First-principles data

We ran r2SCAN on an extra In atom in amorphous La2O3 (charge +1, Fermi level at mid-gap, mean over cells' lowest sites) (remark: not checked against measurements; a learned potential made the glass; the glass settled further in some cells) and found that its solution energy (against bulk In) is -0.55 eV and its solution energy (against a free In atom) is -2.95 eV.

We ran PBEsol on r2SCAN geometries on interstitially incorporated Sn in amorphous ZrO2 (charge +3, Fermi level at mid-gap, mean over cells' lowest sites) (remark: not checked against measurements; a learned potential made the glass) and found that its solution energy (against bulk Sn) is 0.31 eV and its solution energy (against a free Sn atom) is -3.26 eV.

When interstitial Zn (Zn_i) in Ta4N5 in I4/m is calculated with optB86b-vdW on r2SCAN geometries (remark: not checked against measurements), the solution energy (against bulk Zn) is 2.18 eV.

When a Ru-for-Si substitution (Ru_Si) in trimolybdenum silicide in Pm-3n (rich limits set by the pure elements or spontaneous vacancies, ignoring other compounds) is calculated with r2SCAN (remark: not checked against measurements), the solution energy (Mo-rich, Ru from bulk Ru) is 0.53 eV and the solution energy (Si-rich, Ru from bulk Ru) is 1.85 eV.

When Zn on Si's site in TiSi2 in Cmcm (the lowest of the inequivalent sites) is calculated with optB86b-vdW on r2SCAN geometries (remark: not checked against measurements), the solution energy (against bulk Zn and bulk Si) is 0.12 eV.

When a Zn-for-N substitution (Zn_N) in Ti2AlN in P63/mmc is calculated with PBEsol on r2SCAN geometries (remark: not checked against measurements), the solution energy (against bulk Zn and N2) is 7.66 eV.

When Ta on Nb's site in Nb4N3 in I4/mmm (the lowest of the inequivalent sites) is calculated with r2SCAN (remark: not checked against measurements), the solution energy (against bulk Ta and bulk Nb) is 0.06 eV.

We ran PBEsol on rescaled r2SCAN geometries on N trapped at a vacancy of O in iridium oxide in P42/mnm (N next to 3 Ir and 1 O, including the vacancy's formation, N taken from NH3 with release of H2, removed O referred to the pure element) (remark: not checked against measurements) and found that its solution energy (without zero-point energy) is 2.94 eV and its solution energy (with zero-point energy from r2SCAN) is 2.56 eV.

We ran PBEsol on rescaled r2SCAN geometries on O trapped at a vacancy of B in tantalum diboride in P6/mmm (O next to 1 B, including the vacancy's formation, O taken from O2 gas, removed B referred to the pure element) (remark: not checked against measurements; the real crystal is probably full of vacancies, unlike this ideal one) and found that its solution energy (without zero-point energy) is 0.62 eV and its solution energy (with zero-point energy from r2SCAN) is 0.67 eV.

We ran RPBE on r2SCAN geometries on interstitial Ta (Ta_i) in nickel disilicide in Fm-3m (remark: not checked against measurements) and found that its solution energy (against bulk Ta) is 0.38 eV.

When an extra La atom in amorphous MgAl2O4 (charge +3, Fermi level at mid-gap, mean over cells' lowest sites) is calculated with DD-PBE0 on r2SCAN geometries (remark: not checked against measurements; a learned potential made the glass), the solution energy (against a free La atom) is -8.48 eV.

We ran PBEsol on rescaled r2SCAN geometries on interstitial P (P_i) in titanium trialuminide in I4/mmm (most stable site, P next to 5 Al and 4 Ti, host Al displaced off the lattice sites, P taken from P2 gas) (remark: not checked against measurements) and found that its solution energy (without zero-point energy) is 0.23 eV and its solution energy (with zero-point energy from r2SCAN) is 0.26 eV.

We ran HSE06 on r2SCAN geometries on interstitially incorporated Ir in amorphous Ta3N5 (charge -1, Fermi level at mid-gap, mean over cells' lowest sites) (remark: not checked against measurements; a learned potential made the glass; charge or spin leaves the guest in some cells) and found that its solution energy (against a free Ir atom) is -5.05 eV.

When a Nb-for-Si substitution (Nb_Si) in tantalum disilicide in P6222 is calculated with r2SCAN (remark: not checked against measurements), the solution energy (against bulk Nb and bulk Si) is 2.04 eV.

When a Sb-for-C substitution (Sb_C) in hafnium carbide in Fm-3m is calculated with optB86b-vdW on r2SCAN geometries (remark: not checked against measurements), the solution energy (against bulk Sb and diamond) is 6.09 eV.

We ran PBEsol on rescaled r2SCAN geometries on B trapped at a vacancy of C in dimolybdenum carbide in Pbcn (B next to 6 Mo, including the vacancy's formation, B taken from α-rhombohedral B, removed C referred to the pure element) (remark: not checked against measurements) and found that its solution energy (without zero-point energy) is 0.05 eV.